compound  space group  method  remark  result
CePd2Sn2  P2_1/m, #11  r2SCAN  the magnetic order is undecided  largest local moment 1.03 Bohr magnetons; saturation magnetisation μ_0M_s 0.11 T; absolute DOS spin polarization at EF 11 %; min(E_non-FM) − EFM 1 meV per magnetic atom
MnCr8Hf7F48  P-1, #2  r²SCAN+U  the magnetic order is undecided  largest local moment 4.22 Bohr magnetons; saturation magnetisation μ_0M_s 0.42 T; absolute DOS spin polarization at EF 100 %; min(E_non-FM) − EFM 0.0 meV per magnetic atom
SrCu4F12  C2/m, #12  r²SCAN+U  -  largest local moment 1.15 Bohr magnetons; saturation magnetisation μ_0M_s 0.00 T; min(E_non-FM) − EFM -92 meV per magnetic atom
BiNi2InO6  R3, #146  r²SCAN+rVV10  -  largest local moment 1.58 Bohr magnetons; saturation magnetisation μ_0M_s 0.00 T; absolute DOS spin polarization at EF 17 %; min(E_non-FM) − EFM -73 meV per magnetic atom